{"formula": "hydroxylated α-cristobalite SiO₂(101) (single silanols, 4.9 OH/nm²)", "case": "C atom (in C6H18N3Zr; bonded to 3 H and N; one of 6 alike) of the adsorbed product of the step O-H* + Zr(NMe2)4 → O-Zr(NMe2)3* + HNMe2, areal coverage of 0.61 per square nanometer", "xc": "r²SCAN ΔSCF on r²SCAN+rVV10 geometries", "remark": "not checked against measurements; the product may have lower forms", "C 1s core-level shift (CLS) vs. gas-phase Zr(NMe2)4 C bonded to 3 H and N, mean of 8 alike atoms [eV]": -0.22, "initial-state part of the C 1s shift (relative to C bonded to 3 H and N in gaseous Zr(NMe2)4, a mean over 8 such atoms) [eV]": 0.43, "final-state (screening) component of the C 1s core-level shift relative to C bonded to 3 H and one N neighbour in gaseous tetrakis(dimethylamido)zirconium, averaged over 8 such atoms [eV]": -0.65}
{"formula": "hydroxylated m-HfO₂(001) (7.6 μ-OH per nm²)", "case": "band of the bend of OH bonded to two Hf (mixed with the symmetric Hf-O stretch of O bonded to two Hf; the 5th highest in wavenumber of 5 such; one mode per cell) at the reacting site after the step O-H* + (O)2HfCl2* → (O)3HfCl* + HCl (earlier: HfCl4 binds at O-H and loses Cl as HCl, then the grafted group loses Cl as HCl to another O-H; one surface proton had also moved), cell area 1.1 nm²", "xc": "PBEsol", "remark": "such values missed their lab check in r2SCAN+rVV10; the product may have lower forms; less sure, as it couples to atoms that were held", "harmonic vibrational wavenumber ν̃ [1/cm]": 668}
{"formula": "Li-for-W substitution in amorphous W₅₀Si₂₀N₃₀", "case": "mean value over the sites sampled", "xc": "RPBE on r²SCAN geometries", "remark": "not checked against measurements; a learned potential made the glass; only 2 sites gave a value; sites were chosen for an easy hop of the host's atom", "solute–vacancy binding energy for an adjacent W vacancy (positive = attraction) [eV]": 0.15}
{"formula": "Cu(110) (clean surface)", "case": "ordered monolayer of the amine C10H6F17N (R-NH2 → RNH2*, R = 1H,1H,2H,2H-perfluorodecyl), molecules packed at 3.19 per nm², 2 to a cell", "xc": "BEEF-vdW on rev-vdW-DF2 geometries", "remark": "not checked against measurements; a thicker slab binds a little more weakly", "reaction energy per molecule relative to the uncoated surface and gas-phase molecules (negative = favorable) [eV]": -1.38}
{"formula": "otherwise clean Si(001)-2×1 with rebonded SB steps", "case": "reaction SiH2CH3* → SiH2* + CH3* (decomposition of an adsorbed fragment; the group's CH3 moves to a surface Si atom that is two bonds from its site, and its Si atom bonds to a surface Si atom that is bonded to its site) at two neighbouring rebonded atoms at a step's foot (Si-SiH2CH3 and Si-H), 4.73 nm² cell", "xc": "rev-vdW-DF2//r²SCAN+rVV10", "remark": "not checked against measurements; a bare dimer is flat rather than buckled in some state; its electronic state is in doubt; the steps were kept buckled, though a level form with spins is lower in some methods", "energy of reaction [eV]": -0.69, "reaction energy to the product, at the best site found [eV]": -0.17}
{"formula": "bare Co(0001)", "case": "Cl atom (in ClMoO2; bonded to Mo) of the adsorbed product of the step MoO2Cl2 → MoO2Cl* + Cl*, coverage 1.19 per nm²", "xc": "RPBE ΔSCF on r²SCAN+rVV10 geometries", "remark": "not checked against measurements; the product may have lower forms", "Cl 2p3/2 BE shift (after adding the work function of the surface without adsorbates, reference: Cl attached to Mo in MoO₂Cl₂ vapor) [eV]": -3.12}
{"formula": "Ni₂Al₃", "sg": "P3̄m1, no. 164", "case": "Sc_Al defect, lowest of the nonequivalent sites, elemental-reference or zero-vacancy-energy bounds for the rich limits, equilibrium with other compounds disregarded", "xc": "RPBE on r²SCAN geometries", "remark": "not checked against measurements", "Sc impurity formation energy in the Ni-rich limit, referenced to bulk Sc [eV]": -0.33, "Sc impurity formation energy in the Al-rich limit, referenced to bulk Sc [eV]": 0.66}
{"formula": "the product complex of the gas-phase abstraction Ti(N(CH3)2)2Cl2 + O → Ti(CH3NCH2)(N(CH3)2)Cl2 + OH", "case": "triplet", "xc": "ωB97X-D3(BJ)", "C-H bond length (bond that breaks during the reaction) [angstrom]": 4.51, "MBO(C–H) for the bond broken during the reaction": 0.00, "r_O–H (bond formed during the reaction) [angstrom]": 0.96, "O–H Mayer BO (bond made in the reaction)": 0.96}
{"formula": "(101̄0) surface of GaN, capped with one NH₂ per top-layer Ga and one H per top-layer N, in which 2.0 NH₂ per nm² have been replaced by F", "case": "reaction NH2(surface) + 1/2 F2(g) → F(surface) + 1/2 N2(g) + H2(g), 0.99 nm² surface cell", "xc": "HSE06//r²SCAN+rVV10", "remark": "not checked against measurements", "average reaction energy from zero to this coverage [eV]": -2.80}
{"formula": "amorphous indium gallium zinc oxide with an atomic ratio of In:Ga:Zn = 2:1:3", "case": "O atom (bonded to 1 In, 1 Ga and 1 Zn; 2.98 Å from the defect) (the higher in coupling of 2 such) at an O vacancy (charge 0; the missing O was bonded to 3 In and 1 Zn; nearest metals Zn at 1.9 Å, In at 1.9 Å, In at 2.1 Å, In at 2.3 Å and Ga at 3.3 Å)", "xc": "r²SCAN", "remark": "such values missed their lab check; a learned potential made the glass", "nuclear quadrupole coupling constant C_Q of ¹⁷O [MHz]": 5.03, "asymmetry parameter of the nuclear quadrupole interaction": 0.61}
{"formula": "interstitial Cl in amorphous In-Ga-Zn oxide (In:Ga:Zn = 1:1:2)", "case": "mean over sites", "xc": "HSE06 (relaxed in HSE06) + transition-state theory with r²SCAN prefactors", "remark": "a learned potential made the glass; not checked against measurements; a lower hop is often missed; one hop doesn't show how mobile it is", "log₁₀(k/s⁻¹) for the lowest-barrier Cl hop to another site, q = -1, 100 °C": -7.6, "log₁₀(k/s⁻¹) for the lowest-barrier Cl hop to another site, q = -1, 250 °C": -1.8, "log₁₀(k/s⁻¹) for the lowest-barrier Cl hop to another site, q = -1, 400 °C": 1.5}
{"formula": "a-In-Ga-O (cation ratio In:Ga = 1:2)", "case": "Ga atom (bonded to 5 O; 2.52 Å from the defect) at an O vacancy (charge +2; the missing O was bonded to 3 In and 1 Ga; nearest metals In at 2.3 Å, In at 2.3 Å, Ga at 2.5 Å, In at 2.9 Å and Ga at 3.6 Å)", "xc": "r²SCAN", "remark": "such values missed their lab check; a learned potential made the glass; includes a lasting rearrangement of the glass; the sign means little, as η is near 1", "⁷¹Ga NMR quadrupolar coupling parameter C_Q [MHz]": -11.1, "asymmetry parameter of the nuclear quadrupole interaction": 1}
{"formula": "a-In-Zn-O (cation ratio In:Zn = 2:1)", "case": "O atom (bonded to 4 In; 3.10 Å from the defect) at interstitial H (charge +1; as a hydroxyl; nearest metals In at 2.6 Å, In at 2.6 Å, In at 2.6 Å, In at 2.7 Å and Zn at 2.8 Å)", "xc": "r²SCAN", "remark": "such values missed their lab check; a learned potential made the glass; includes a lasting rearrangement of the glass", "nuclear quadrupole coupling constant C_Q of ¹⁷O [MHz]": 2.25, "asymmetry parameter of the nuclear quadrupole interaction": 0.40}
{"formula": "tungsten carbide", "sg": "P6̄m2, no. 187", "case": "interstitial B (Bᵢ) diffusion, B replacing and ejecting C, fastest direction in the (001) plane, under 1 bar B₂H₆ + 1 bar H₂, assuming dilute solution and no compound", "xc": "PBEsol + harmonic transition-state theory on rescaled r²SCAN geometries and vibrations", "remark": "not checked against measurements; a lower path may have been missed; beyond the dilute limit, so only a formal value", "common logarithm of the permeability coefficient in atoms per metre per second at 400 °C": -9.4, "common logarithm of the permeability coefficient in atoms per metre per second at 800 °C": 4.5}
{"formula": "ZnF2(110) with one added ZnF2 unit", "case": "reaction Zn(TMEDA)* + 2 F* → ZnF2(TMEDA)(g) (TMEDA = tetramethylethylenediamine) at the added Zn atom (originally bonded to 5 F), 1.65 nm² cell", "xc": "HSE06-D3(BJ)//r²SCAN+rVV10", "remark": "not checked against measurements", "ΔE_des of the etch product [eV]": 2.94}
{"formula": "(La + V)-doped rutile TiO₂ (16-f.u. cell, Ti sites substituted with 1 La and 1 V)", "case": "energetically most favorable arrangement found, no external stress, P1 space group, axes of the rutile parent cell with a ≤ b, single-domain fixed-cell response at 0 K", "xc": "LDA", "remark": "the same calculation in r2SCAN+rVV10 missed its lab check; the rutile cell is partly reconstructed; the rutile cell can't hold a distortion that may lower it; the cell is polar, so this may be a frozen ferroelectric's response; undoped rutile TiO2 comes out much too soft", "average static dielectric constant": 146, "static k-value in the a direction": 105, "static permittivity ε_b": 103, "zero-frequency relative permittivity for E ∥ c": 229}
{"formula": "clean Rh(111) surface after uptake of 1.3 N atoms/nm²", "case": "removal of one surface atom as Rh(g), 0.75 nm² surface cell", "xc": "rev-vdW-DF2//r²SCAN+rVV10", "remark": "not checked against measurements; an upper bound; its electronic state is in doubt; r2SCAN+rVV10's magnetism here may be an artefact", "removal energy of the most easily removed site found, with surface species providing any ligands [eV]": 7.77}
{"formula": "amorphous indium gallium zinc oxide with an atomic ratio of In:Ga:Zn = 1:3:6", "case": "Zn atom (neighbours O at 1.92, 1.92 and 2.07 Å; H at 1.68 Å; nearest metal Zn at 2.67 Å; 1.68 Å from the defect) at interstitial H (charge -1; as H on metal; nearest metals Zn at 1.7 Å, Zn at 1.7 Å, Zn at 3.1 Å, Zn at 3.1 Å and Zn at 3.3 Å)", "xc": "HSE06 ΔSCF on r²SCAN geometries", "remark": "not checked against measurements; a learned potential made the glass; usually not the lowest form at this charge; without the cell's charged background, about 0.2 eV higher per unit of positive charge", "Zn 2p core-level binding energy shift relative to the Zn average in the defect-free film [eV]": -0.15}
{"formula": "excess Rh atom in non-crystalline Ga₂O₃", "case": "mean over the most stable site of each cell", "xc": "r²SCAN+rVV10 on r²SCAN geometries", "remark": "not checked against measurements; a learned potential made the glass; charge or spin leaves the guest in some cells; inside a band", "(0/-) thermodynamic transition level above the valence band edge [eV]": 2.73}
{"formula": "transition state of the gas-phase abstraction Ir(EtCp)(CO)2 + O → Ir(cyclo[C(CH2CH2)CHCHCHCH])(CO)2 + OH", "case": "triplet pathway", "xc": "ωB97X-D3(BJ)", "modulus of the imaginary frequency ω‡ [1/cm]": 1748, "Ir–O distance for the extra bond between the two reactants [angstrom]": 2.42, "Ir-O Mayer bond order (extra bond between the reactants)": 0.47, "Σq_Hirshfeld (atoms of reactant 1) [e]": 0.35, "total spin population on the atoms of the first reactant": 1.06}
{"formula": "the reaction SiH3Cl* → SiH2Cl* + H* on Si-terminated tetragonal MoSi2(112) precovered with 1.8 C6H6 per nm²", "case": "1.65 nm² cell", "xc": "rev-vdW-DF2", "remark": "not checked against measurements; an adsorbed state may be short-lived", "reaction energy E_rxn, non-interacting separate adsorbates [eV]": -0.71}
{"formula": "3C-silicon carbide", "sg": "F4̄3m, no. 216", "case": "Ag_Si defect, 3C polytype, charge 0, spin 3/2, about Td symmetry, nucleus: C with 4 Si at 1.88 to 1.89 Å, 4.78 Å from the atom with the most spin, mean of 12 alike", "xc": "HSE06", "¹³C hyperfine A-tensor eigenvalue closest to zero [MHz]": 3.50, "principal ¹³C hyperfine coupling constant of intermediate magnitude [MHz]": 3.52, "principal ¹³C hyperfine coupling constant of largest magnitude [MHz]": 7.72, "core contribution to A_iso(¹³C) [MHz]": -1.39}
{"formula": "c(4×4)α reconstruction of clean GaAs(001)", "case": "reaction PH2C(CH3)3(g) → PHC(CH3)3* + H* (dissociative adsorption; PHC(CH3)3 goes to the Ga atom and H to the As atom) at the two atoms of one dimer (bare Ga and bare As), central member of a block of dimers, supercell area 1.28 nm²", "xc": "transition-state theory on r²SCAN+rVV10", "remark": "this method missed its lab check on barriers", "log10(k/s⁻¹) from the adsorbed state at 400 °C": 2.3, "log10(k/s⁻¹) from the adsorbed state at 550 °C": 4.3, "log10(k/s⁻¹) from the adsorbed state at 700 °C": 5.6}
{"formula": "carbon", "sg": "Fd3̄m, no. 227", "case": "Ag_C defect, charge -1, spin 1, about C3v symmetry, nucleus: Ag with 12 C at 1.89 to 2.57 Å, part of the defect and with the most spin", "xc": "HSE06", "remark": "transition-metal guests' couplings missed their lab check; the orbital term is left out, and may be large", "¹⁰⁷Ag dipolar hyperfine coupling T (A_∥ = a_iso + 2T) [MHz]": 18.7}
{"formula": "substitutional P at the S site in a freestanding 2H-MoS₂ monolayer under a compressive biaxial strain of 2%", "xc": "dielectric-dependent range-separated hybrid r²SCAN", "remark": "such values missed their lab check", "(0/-) thermodynamic transition level above the valence band edge [eV]": 0.93, "(0/-) thermodynamic transition level below the conduction band edge [eV]": 2.08, "vacuum-aligned ε(0/-1) [eV]": -5.64}
{"formula": "MgAl2O4", "sg": "Fd-3m", "case": "spinel structure, in shear on (111) along [-1-12], other stresses relaxed", "xc": "RPBE", "remark": "the same calculation in r2SCAN missed its lab check; in r2SCAN an instability sets in before the peak", "theoretical strength in shear τ_th (first local maximum of the Cauchy stress) [GPa]": 17.1}
{"formula": "orthorhombic Hf₀.₅Zr₀.₅O₂ sandwiched between two TiN(111) electrodes with 5.6 extra O/nm²", "case": "N atom (bonded to 6 Ti at 2.13 to 2.14 Å; 3.0 Å from the defect's centre; 3.5 Å into the electrode from the electrode's outer plane that the polarization points away from) at an N vacancy (1.1 Å into the electrode from the electrode's outer plane that the polarization points towards) in a stack", "xc": "r²SCAN", "remark": "one small model of the interface; the oxide has a head-to-head domain wall", "Bader partial charge q of nitrogen (ground state) [e]": -1.85}
{"formula": "reaction Ru(cymene)(tmm)* + O* → Ru(cyclo[C(CH(CH3)2)CHCHC(CH2)CHCH])(tmm)* + OH* on Ru(0001) precovered with 5.0 O per nm²", "case": "1.59 nm² cell, cymene: p-cymene, tmm: trimethylenemethane", "xc": "harmonic transition-state theory on rev-vdW-DF2", "remark": "this method missed its lab check on clean surfaces' barriers; may be too fast, as any rise to the separated fragments isn't counted", "log10 of the site-normalized forward rate constant in s⁻¹ at unit coverages, 200 °C": 1.7, "log10 of the site-normalized forward rate constant in s⁻¹ at unit coverages, 300 °C": 3.7, "log10 of the site-normalized forward rate constant in s⁻¹ at unit coverages, 400 °C": 5.1}
{"formula": "surface dissociation step RuO₄* + * → RuO₃* + O* on Al/Ru-terminated RuAl(110)", "xc": "rev-vdW-DF2", "remark": "it probably has a faster way to split; further bonds break past the saddle", "d(Ru–O) at the transition state for the bond being cleaved [angstrom]": 2.59, "magnitude of the imaginary frequency at the transition state in the rigid-slab approximation [1/cm]": 192, "Q_ads^TS (Bader, net) [e]": -5.01, "zero-point energy contribution to the forward activation barrier [eV]": -0.03}
{"formula": "one fluorine atom introduced into the amorphous TaC structure", "case": "most stable site in one supercell, with Ta atoms at 2.20, 2.20 and 2.21 Å", "xc": "r²SCAN", "remark": "a most stable site has a host atom moved to another place, and a lower one may have been missed; a learned potential made the glass", "Bader effective charge of F [e]": -0.82, "estimated fluorine partial volume v_F [Å³]": 3.8, "largest displacement magnitude among host atoms (on C) [angstrom]": 5.11}
{"formula": "excess Co atom in non-crystalline Ta₂O₅", "case": "charge 0 e, most stable site in each amorphous cell, cell-averaged", "xc": "r²SCAN", "remark": "not checked against measurements; a learned potential made the glass; charge or spin leaves the guest in some cells; an electronic state is unsure", "formation energy in the Co-rich limit (bulk Co reference) [eV]": 1.81, "dissolution energy with respect to a free Co atom [eV]": -2.82}
{"formula": "reaction Ir(CH2CH)(C2H4)(acac)* → Ir(CH2CH)(acac)* + C2H4* on Ir(100)", "case": "acac: acetylacetonate", "xc": "rev-vdW-DF2", "remark": "this method missed its lab check; DFT didn't follow the whole path", "E_a from the adsorbed reactant [eV]": 0.57}